NiIn2 [I4/mcm, No. 140] / TM / energy of formation -0.2 eV/atom
Cu2SnO2 [C2/c] / r2SCAN+rVV10 / energy of formation -0.9 eV/atom
VMo3Ga2C2 [P3m1, No. 156] / r2SCAN / energy of formation -0.3 eV/atom
Al3ZnIn2 [P4/mmm, No. 123] / HSE06 / energy of formation 0.1 eV/atom
Cs2AgCl [P4/mmm, No. 123] / HSE06 / energy of formation -1.0 eV/atom
Fe2Co2Ni3Pt [Fmmm, No. 69] / r2SCAN / energy of formation -0.2 eV/atom
Sr2CdH6 [Fm-3m, No. 225] / r2SCAN+D3(BJ) / energy of formation -0.3 eV/atom
NaSr2SbO [P4/mmm, No. 123] / MACE-MPA-0 (machine-learned potential) / energy of formation -1.6 eV/atom
Hg3SbAs2P3 [P31m, No. 157] / rVV10 / energy of formation 0.1 eV/atom
HfNiAl5 [P4/mmm] / r2SCAN / energy of formation -0.5 eV/atom
InPS4 [I-4, No. 82] / PET-OMat-S (machine-learned potential) / energy of formation -0.4 eV/atom
Li2YScSe4 [P2/m] / PBEsol / energy of formation -1.7 eV/atom